## orthorhombic PtCu in Pmmn
DFT (r2SCAN) results
calculated band gap: 0.0 eV

## rhombohedral CdZn4S3Te2 in R3m, 1 GPa
GW (G0W0@r²SCAN) results
calculated band gap: 1.5 eV